[r2SCAN] tetragonal SnLa4PbS8 (I-4, tetragonal): computed band gap = 2.0 eV
[r2SCAN] PtAu4 (I4/m), (231) surface: surface energy = 1.1 J/m²
[r2SCAN] cubic Be2PdLi (Fm-3m, cubic), spin-orbit: if heavy: resistivity at 300 K of a square wire 8 nm wide in r2SCAN, with any correction for spin-orbit coupling = 19.8 μΩ cm
[r2SCAN] orthorhombic nickel dioxide (NiO2) (Pbcn, orthorhombic): formation energy = -0.8 eV per atom
[r2SCAN] Mg5Al6O14 (P-1): volume = 9 Å³ per atom
[vdW-DF-cx] rhombohedral ScAsS3 (R-3, rhombohedral): density = 3.43 g/cm³, energy above competing phases = 101 meV/atom
[r2SCAN] tetragonal BaGeAs2 (I-42d, tetragonal), (110) slab: surface energy = 0.4 J/m²
[PBE0] rhombohedral Hf2Zn2LuF15 (R3c, rhombohedral): computed least direct gap = 9.14 eV, density = 4.71 g/cm³, energy above competing phases = 16 meV/atom
[r2SCAN] Ti3BeB5 (Cmcm): phonon-limited resistivity at 300 K = 8 μΩ cm
[r2SCAN] Co4Cr2O9 (P321), (01-12) surface: surface energy = 1.7 J/m²
[Boltzmann equation in PET-MAD, on a structure that the potential relaxed and DFT didn't] KAl2GeAs (P3m1), temperature: 300: share of the lattice thermal conductivity that is tunnelling between modes at 300 K by the Boltzmann equation in a learned potential = 3.31 %, share of the heat-carrying phonons' scattering that is by four-phonon collisions at 300 K by the Boltzmann equation in a learned potential = 14.2 %, free path beyond which half of the heat is carried at 300 K by the Boltzmann equation in a learned potential = 25.6 nm, lattice thermal conductivity along a at 300 K by the Boltzmann equation in a learned potential = 6.46 W/(m K), lattice thermal conductivity along b at 300 K by the Boltzmann equation in a learned potential = 6.46 W/(m K), lattice thermal conductivity along c at 300 K by the Boltzmann equation in a learned potential = 1.69 W/(m K)
[PBEsol] rhombohedral Mg13GeO12 (R-3m, rhombohedral): bulk modulus = 141 GPa
[r2SCAN+U] orthorhombic K4Cu3O5B (Pnma, orthorhombic): bulk modulus = 32 GPa
[Boltzmann equation in r2SCAN+rVV10] RbTlCdSe3 (C2): share of the lattice thermal conductivity that is tunnelling between modes in r2SCAN with dispersion forces at 300 K = 51 %, ratio of the best direction's lattice thermal conductivity to the worst's at 300 K by the Boltzmann equation in r2SCAN = 1.70, lattice thermal conductivity in its worst direction at 300 K by the Boltzmann equation in r2SCAN = 0.24 W/(m K), mean width of the phonons, as a share of their frequency, in r2SCAN with dispersion forces at 300 K = 4.8 %, mean lattice thermal conductivity at 300 K by the Boltzmann equation in r2SCAN = 0.35 W/(m K)
[r2SCAN] tetragonal Ag4Mg8Ca (I4/mmm, tetragonal): magnetic moment = 0.0 μB per atom
[r2SCAN] rhombohedral Pt2LaSr7 (R-3m, rhombohedral), (0001) slab: surface energy = 0.3 J/m²
[HSEsol] monoclinic GeTeO5 (C2/c, monoclinic): formation energy = -1.3 eV per atom
[r2SCAN] tetragonal ZrSc2N3 (I4/mmm, tetragonal): shear modulus = 177 GPa, Young's modulus = 423 GPa
[HSE06] monoclinic AlGaHgGeP4 (P21, monoclinic): computed least direct gap = 2.03 eV, computed band gap with spin-orbit coupling = 1.90 eV, density = 4.81 g/cm³, energy above competing phases = 8 meV/atom
[r2SCAN] monoclinic beryllium silicate (Be2SiO4) (Pc, monoclinic): mean linear thermal expansion at 300 K in the full quasi-harmonic approximation by r2SCAN = 4.0 10⁻⁶/K, share of the positive part of the expansion at 300 K that modes with a negative Grüneisen parameter cancel, by r2SCAN = 0.00 %; vs lab value: Be2SiO4 (phenacite, R-3): linear thermal expansion coefficient = 6.4 10⁻⁶/K
[SCAN] chalcopyrite CuAlS2 (I-42d): formation energy = -1.0 eV per atom
[HSE06] trigonal Bi3CsGe2As6O24 (P-3, trigonal), temperature: 300: lattice thermal conductivity along c at 300 K by the Boltzmann equation in HSE06 = 1.28 W/(m K)
[r2SCAN] wurtzite gallium nitride: electronic permittivity by r2SCAN = 5.45; vs lab value: electronic permittivity = 5.35
[r2SCAN+rVV10] orthorhombic YGe3 (Cmcm, orthorhombic): spin polarisation of the current, negative for the minority spin = 0.00 %, root-mean-square Fermi velocity = 8.48 10⁵ m/s, lowest plasma frequency of any direction = 2.80 eV, resistivity times mean free path = 16.7 10⁻¹⁶ Ω m², resistivity times mean free path, along the best axis = 12.4 10⁻¹⁶ Ω m², resistivity times mean free path, along the worst axis = 40.8 10⁻¹⁶ Ω m²